We ran r²SCAN+rVV10 on rhombohedral KH3F4 (R-3c, #167) and found that its density is 2.21 g/cm³, its energy above the convex hull of competing phases is -5 meV/atom and its crystal binding energy relative to isolated atoms is 3.55 eV/atom.

When hexagonal AcCuPb (P6_3/mmc, #194) is calculated with r²SCAN, the density is 9.77 g/cm³, the energy above the convex hull of competing phases is 8 meV/atom, the crystal binding energy relative to isolated atoms is 3.91 eV/atom and the DOS(EF) is 0.13 per eV per atom.

We ran r²SCAN+rVV10 on trigonal Li3YI6 (lithium yttrium iodide) (P31m, #157) and found that its density is 3.99 g/cm³, its energy above the convex hull of competing phases is 62 meV/atom and its crystal binding energy relative to isolated atoms is 3.19 eV/atom.

When 3R-Nb2CS2 is calculated with r²SCAN+rVV10, the density is 5.44 g/cm³, the crystal binding energy relative to isolated atoms is 6.53 eV/atom and the DOS(EF) is 0.31 per eV per atom.

When monoclinic Bi(IO3)2Cl (C2, #5) is calculated with vdW-DF3-opt2, the density is 5.07 g/cm³.

We ran r²SCAN+rVV10 on Ba3Se2F2 (R-3m) and found that its density is 5.01 g/cm³, its energy above the convex hull of competing phases is 30 meV/atom and its crystal binding energy relative to isolated atoms is 5.13 eV/atom.

We ran r²SCAN+rVV10 on FeB-type YPt and found that its density is 10.82 g/cm³, its energy above the convex hull of competing phases is -93 meV/atom, its crystal binding energy relative to isolated atoms is 6.55 eV/atom and its DOS(EF) is 0.56 per eV per atom.

When reedmergnerite (NaSi3BO8) is calculated with r²SCAN, the density is 2.78 g/cm³, the energy above the convex hull of competing phases is 0 meV/atom and the crystal binding energy relative to isolated atoms is 6.25 eV/atom. As measured, it has a density of 2.78 g/cm³ (reedmergnerite, measured specific gravity).

When orthorhombic Cs2PdPt2Se4 (Fmmm, #69) is calculated with r²SCAN+rVV10, the density is 6.99 g/cm³, the energy above the convex hull of competing phases is -4 meV/atom and the crystal binding energy relative to isolated atoms is 4.06 eV/atom.

When Zn2GaSe3I (P1) is calculated with r²SCAN+rVV10, the density is 5.23 g/cm³, the energy above the convex hull of competing phases is 67 meV/atom and the crystal binding energy relative to isolated atoms is 2.97 eV/atom.

When tetragonal CuGa2AsS2 (I-4m2, #119) is calculated with r²SCAN, the density is 4.74 g/cm³, the energy above the convex hull of competing phases is 39 meV/atom and the crystal binding energy relative to isolated atoms is 3.65 eV/atom.

We ran r²SCAN on trigonal Rh2In2Pb (P-3m1, #164) and found that its density is 10.68 g/cm³, its crystal binding energy relative to isolated atoms is 3.98 eV/atom and its DOS(EF) is 0.531 per eV per atom.

We ran r²SCAN on tetragonal ScRh2Ge (I4/mmm, #139) and found that its density is 9.03 g/cm³, its energy above the convex hull of competing phases is 19 meV/atom, its crystal binding energy relative to isolated atoms is 5.61 eV/atom and its DOS(EF) is 0.25 per eV per atom.

When Sc2Be2I (P-6m2) is calculated with GGA-PBE, the density is 4.08 g/cm³, the energy above the convex hull of competing phases is 74 meV/atom, the crystal binding energy relative to isolated atoms is 3.76 eV/atom and the DOS(EF) is 1.10 per eV per atom.

We ran r²SCAN+rVV10 on fluorite thorium oxide and found that its density is 10.05 g/cm³ and its crystal binding energy relative to isolated atoms is 8.27 eV/atom. Experimentally, it has a density of 9.86 g/cm³ (theoretical density) and a cohesive energy of 7.95 eV per atom (cubic, atomization enthalpy at 298 K, thermochemical cycle).

We ran GGA-PBE on monoclinic LiBaPdGe (P2_1/m, #11) and found that its density is 5.40 g/cm³, its crystal binding energy relative to isolated atoms is 3.28 eV/atom and its DOS(EF) is 0.42 per eV per atom.

We ran r²SCAN+rVV10 on ScPo (P63/mmc) and found that its density is 7.59 g/cm³, its energy above the convex hull of competing phases is 4 meV/atom, its crystal binding energy relative to isolated atoms is 4.31 eV/atom and its DOS(EF) is 0.68 per eV per atom.

When cubic LiLa2Os (Fm-3m, #225) is calculated with r²SCAN+rVV10, the density is 8.37 g/cm³, the energy above the convex hull of competing phases is 93 meV/atom, the crystal binding energy relative to isolated atoms is 4.69 eV/atom and the DOS(EF) is 0.59 per eV per atom.

When tetragonal La3MgO5Cl (P4/nmm, #129) is calculated with r²SCAN, the density is 5.72 g/cm³ and the crystal binding energy relative to isolated atoms is 6.29 eV/atom.

When tetragonal ThIrSi (I4_1md, #109) is calculated with r²SCAN, the density is 11.94 g/cm³, the energy above the convex hull of competing phases is 9 meV/atom, the crystal binding energy relative to isolated atoms is 6.99 eV/atom and the DOS(EF) is 0.77 per eV per atom.

When cubic Y2MgSe4 (Fd-3m, #227) is calculated with r²SCAN+rVV10, the density is 4.42 g/cm³, the energy above the convex hull of competing phases is 7 meV/atom and the crystal binding energy relative to isolated atoms is 5.02 eV/atom.

When orthorhombic KTh2Te6 (Amm2, #38) is calculated with GGA-PBE, the density is 6.35 g/cm³, the crystal binding energy relative to isolated atoms is 4.21 eV/atom and the DOS(EF) is 0.10 per eV per atom.

We ran r²SCAN on triclinic RbZn2(SeO3)2(OH) (P-1, #2) and found that its density is 4.10 g/cm³, its energy above the convex hull of competing phases is -8 meV/atom and its crystal binding energy relative to isolated atoms is 3.71 eV/atom.

We ran r²SCAN on Ba4Ca2Al9 (R-3m) and found that its density is 3.52 g/cm³, its energy above the convex hull of competing phases is 19 meV/atom, its crystal binding energy relative to isolated atoms is 3.28 eV/atom and its DOS(EF) is 0.55 per eV per atom.